Simulation summary

G0W0@r2SCAN (with r2SCAN's spin-orbit coupling added) predicts that SrHgF3 (space group P-3m1) has a calculated direct bandgap Eg,dir (G0W0 with SOC) of 5.20 eV and a calculated difference between the direct and fundamental band gaps (G0W0+SOC) of 1.48 eV. G0W0@r2SCAN (with r2SCAN's spin-orbit coupling added) gives Ra2MgTeO6 (space group Fm-3m) a calculated direct bandgap Eg,dir (G0W0 with SOC) of 4.30 eV and a calculated difference between the direct and fundamental band gaps (G0W0+SOC) of 0.00 eV. G0W0@r2SCAN (with r2SCAN's spin-orbit coupling added) gives rhombohedral TlHg(NO2)3 (space group R3) a calculated direct bandgap Eg,dir (G0W0 with SOC) of 4.12 eV and a calculated difference between the direct and fundamental band gaps (G0W0+SOC) of 0.77 eV. G0W0@r2SCAN (with r2SCAN's spin-orbit coupling added) predicts that cubic Cs2ScInBr6 (space group Fm-3m) has a calculated direct bandgap Eg,dir (G0W0 with SOC) of 4.10 eV and a calculated difference between the direct and fundamental band gaps (G0W0+SOC) of 0.00 eV. G0W0@r2SCAN (with r2SCAN's spin-orbit coupling added) gives orthorhombic LuBiCl6 (space group Amm2) a calculated direct bandgap Eg,dir (G0W0 with SOC) of 4.26 eV and a calculated difference between the direct and fundamental band gaps (G0W0+SOC) of 0.19 eV. G0W0@r2SCAN (with r2SCAN's spin-orbit coupling added) predicts that tetragonal MgIn2Te4 (magnesium indium telluride) (space group I-4) has a calculated direct bandgap Eg,dir (G0W0 with SOC) of 2.10 eV and a calculated difference between the direct and fundamental band gaps (G0W0+SOC) of 0.00 eV. G0W0@r2SCAN (with r2SCAN's spin-orbit coupling added) gives cinnabar-type mercury telluride a calculated direct bandgap Eg,dir (G0W0 with SOC) of 1.01 eV and a calculated difference between the direct and fundamental band gaps (G0W0+SOC) of 0.07 eV. G0W0@r2SCAN (with r2SCAN's spin-orbit coupling added) gives Tl5Te2I (space group I4/mcm) a calculated direct bandgap Eg,dir (G0W0 with SOC) of 0.78 eV and a calculated difference between the direct and fundamental band gaps (G0W0+SOC) of 0.00 eV.